Crystal & Symmetry & Theory & Result \\
\hline
CH4N5Cl & Cc, No. 9 & r²SCAN+rVV10 & elastic tensor component C46 -2.5 GPa \\
TiMnFeGa & F-43m, No. 216 & r²SCAN & elastic tensor component C11 152 GPa; elastic tensor component C12 92.0 GPa; elastic tensor component C44 97.2 GPa \\
BaWN3 & C2/m, No. 12 & r²SCAN & elastic tensor component C46 15.6 GPa \\
Li2(OH)Cl & Pnma & r²SCAN & elastic tensor component C11 32.3 GPa; elastic tensor component C12 7.2 GPa; elastic tensor component C13 25.0 GPa; elastic tensor component C22 61.3 GPa; elastic tensor component C23 11.2 GPa; elastic tensor component C33 34.2 GPa \\
K4TlCl5 & I4/m, No. 87 & r²SCAN+rVV10 & elastic tensor component C11 46.4 GPa; elastic tensor component C12 12.7 GPa; elastic tensor component C13 6.1 GPa; elastic tensor component C33 53.0 GPa; elastic tensor component C44 5.1 GPa; elastic tensor component C66 11.8 GPa \\
calcium dioxide & Immm, No. 71 & r²SCAN & elastic tensor component C44 37.6 GPa; elastic tensor component C55 73.6 GPa; elastic tensor component C66 13.7 GPa \\
AgAu2Al2 & P-1, No. 2 & r²SCAN & elastic tensor component C45 -3.2 GPa; elastic tensor component C46 7.1 GPa; elastic tensor component C56 1.9 GPa \\
ZrCuSi & Pnma, No. 62 & r²SCAN & elastic tensor component C11 260 GPa; elastic tensor component C12 99.4 GPa; elastic tensor component C13 91.9 GPa; elastic tensor component C22 262 GPa; elastic tensor component C23 126 GPa; elastic tensor component C33 248 GPa \\
ScHfTa2C4 & P2/m & r²SCAN & elastic tensor component C44 218 GPa; elastic tensor component C55 219 GPa; elastic tensor component C66 212 GPa; elastic tensor component C15 -17.7 GPa; elastic tensor component C25 16.0 GPa; elastic tensor component C35 -1.7 GPa \\
Y4ScS7 & Cm & r²SCAN & elastic tensor component C44 31.5 GPa; elastic tensor component C55 38.3 GPa; elastic tensor component C66 59.8 GPa; elastic tensor component C15 -6.1 GPa; elastic tensor component C25 -1.8 GPa; elastic tensor component C35 1.6 GPa \\
CaAl2Se2S2 & Cccm, No. 66 & r²SCAN & elastic tensor component C11 130 GPa; elastic tensor component C12 18.7 GPa; elastic tensor component C13 24.0 GPa; elastic tensor component C22 66.8 GPa; elastic tensor component C23 18.3 GPa; elastic tensor component C33 65.7 GPa \\
Ti3Bi & P21/m, No. 11 & r²SCAN & elastic tensor component C44 28.4 GPa; elastic tensor component C55 39.8 GPa; elastic tensor component C66 65.5 GPa; elastic tensor component C15 22.5 GPa; elastic tensor component C25 -18.0 GPa; elastic tensor component C35 -6.3 GPa \\